crystal	space group	system	functional	remark	substitution energy [eV]
Ba2FeNbO6	P4/mmm	Ta substituting for Nb, 1 in 4	HSE	not the ground state; doubtful: it includes the strain energy of another functional's geometry	-0.61
Ag2ZnAlF7	Imma	Hg substituting for Ag (8-fold site), 1 in 8	vdW-DF-C09	doubtful: it includes the strain energy of another functional's geometry	0.39
monoclinic La₂Ag₂O₅	C2/m	Hg_{Ag} defect, 1 out of 8	r²SCAN	-	-0.03
tetragonal Mg₉In₄	I4/m	Ca_{Mg} defect (site 3 of 3), 1 out of 27	r²SCAN+SOC	doubtful: it includes the strain energy of another functional's geometry	-0.29